Relaxed structures from a DFT study of Be on Al's site next to C on N's site in AlN (P63mc)

They can include metastable forms, forms that only their symmetry keeps from distorting, and reference structures, such as a clean host or a free molecule. Many lattices were held, and may come from another functional. Learned potentials proposed many of the starting structures, and made any amorphous part.

A supercell with the defect (79 Al, 1 Be, 1 C and 79 N atoms, charge +1, net moment 1 μB), relaxed in HSE06:
160
Lattice="-12.4285 0 0 6.2142 -5.3817 9.9579 -1.5536 13.4542 0" pbc="T T T"
Al -6.236 1.792 0.005
Al -4.668 4.492 0.013
Al -12.434 7.192 0.002
Al -9.343 7.203 0.001
Al -6.224 7.181 0.012
Al -3.114 7.186 0.01
Al -7.804 9.885 0.024
Al -6.257 12.563 0.006
Al -10.957 9.902 0.164
Al -9.396 12.61 0.162
N -11.287 11.897 0.253
C -12.071 12.347 1.49
N -4.622 -0.899 1.904
N -1.513 -0.902 1.877
N -9.29 1.774 1.876
N -6.204 1.789 1.904
N -3.099 1.785 1.895
N 0.019 1.768 1.88
N -10.87 4.471 1.895
N -7.766 4.468 1.891
N -4.657 4.489 1.931
N -1.546 4.471 1.894
N -9.31 7.149 1.897
N -6.205 7.167 1.93
N -3.107 7.169 1.929
N 0.004 7.164 1.901
N -1.519 9.847 1.874
N -7.755 9.861 1.92
N -4.644 9.868 1.89
N -7.656 -0.893 2.018
N -10.824 9.767 2.021
Al -10.836 0.901 2.404
Al -1.526 11.627 2.399
Al -7.738 0.901 2.534
Al -4.648 0.895 2.495
Al -1.542 0.89 2.474
Al -9.319 3.576 2.478
Al -6.218 3.576 2.479
Al -3.092 3.574 2.477
Al 0.009 3.572 2.478
Al -10.872 6.264 2.487
Al -7.772 6.252 2.474
Al -4.656 6.276 2.516
Al -1.539 6.26 2.477
Al -9.271 8.91 2.536
Al 0.011 8.936 2.533
Al -6.195 8.977 2.478
Al -3.092 8.979 2.467
Al -7.687 11.649 2.538
Al -4.626 11.661 2.48
Al -10.686 11.552 2.595
N 0.055 -1.782 4.311
N 1.57 0.852 4.313
N -6.178 -1.797 4.427
N -3.078 -1.79 4.382
N -7.758 0.898 4.421
N -4.651 0.899 4.4
N -1.543 0.892 4.376
N -9.327 3.57 4.381
N -6.225 3.572 4.378
N -3.091 3.572 4.378
N 0.003 3.571 4.382
N -7.79 6.257 4.37
N -1.539 6.262 4.378
N 1.547 6.266 4.39
N -9.296 8.948 4.424
N -6.205 8.99 4.372
N -3.088 8.994 4.366
N 0 8.953 4.422
N -9.276 -1.819 4.452
N -4.662 6.281 4.508
Al -4.659 4.408 4.924
Al -6.292 7.215 4.91
Al -3.039 7.216 4.921
Al -7.731 -0.895 5.013
Al -4.629 -0.894 4.994
Al -1.52 -0.898 4.954
Al 1.588 -0.912 4.979
Al -9.322 1.779 4.972
Al -6.207 1.787 4.998
Al -3.091 1.784 4.985
Al 0.016 1.773 4.954
Al -7.777 4.468 4.976
Al -1.546 4.471 4.983
Al 1.551 4.471 4.977
Al -9.335 7.155 4.989
Al 0.002 7.158 4.998
Al 1.568 9.835 5.008
Al -7.759 9.871 4.999
Al -4.649 9.875 4.972
Al -1.536 9.883 4.972
N -4.672 4.475 6.85
Al -4.691 6.297 6.844
N -6.265 7.198 6.82
N -3.106 7.193 6.846
N -6.225 -3.582 6.882
N -3.11 -3.59 6.869
N -0.014 -3.578 6.875
N 3.094 -3.594 6.897
N -7.762 -0.89 6.904
N -4.65 -0.889 6.889
N -1.542 -0.896 6.863
N 1.553 -0.895 6.875
N -6.212 1.807 6.897
N -3.106 1.811 6.892
N 0.006 1.79 6.862
N 3.095 1.79 6.874
N -7.774 4.482 6.875
N -1.571 4.49 6.89
N 1.541 4.481 6.88
N -9.347 7.171 6.876
N -0.031 7.166 6.898
Al -6.208 -1.79 7.476
Al -3.1 -1.792 7.462
Al 0.002 -1.788 7.477
Al 3.107 -1.793 7.473
Al -7.772 0.906 7.477
Al -4.659 0.904 7.478
Al -1.55 0.901 7.463
Al 1.55 0.897 7.478
Al -6.224 3.6 7.483
Al -3.123 3.606 7.494
Al -0.012 3.584 7.469
Al 3.096 3.586 7.467
Al -7.795 6.281 7.464
Al -1.585 6.278 7.496
Al 1.532 6.276 7.473
Al -6.228 8.981 7.467
Al -3.12 8.977 7.476
Al -0.016 8.969 7.474
Al 3.097 8.968 7.468
N -4.71 -4.489 9.332
N -7.8 6.321 9.329
N -1.585 -4.505 9.375
N 1.524 -4.483 9.372
N 4.632 -4.474 9.362
N -6.221 -1.785 9.371
N -3.113 -1.801 9.361
N -0.008 -1.79 9.377
N 3.093 -1.784 9.377
N -4.668 0.91 9.375
N -1.568 0.916 9.371
N 1.544 0.906 9.382
N 4.653 0.915 9.379
N -6.211 3.626 9.379
N -0.033 3.598 9.378
N 3.101 3.599 9.371
N -3.184 3.667 9.4
N -1.667 6.302 9.402
N 1.51 6.285 9.37
Be -6.466 7.316 9.732
Al -6.23 -3.593 9.927
Al -3.152 -3.614 9.926
Al 4.657 -0.892 9.95
Al 1.539 4.492 9.947
Al 4.659 4.536 9.925
Al 3.09 7.186 9.926
Al 3.087 -3.586 9.95
Al -4.664 -0.896 9.951
Al -1.569 -0.895 9.951
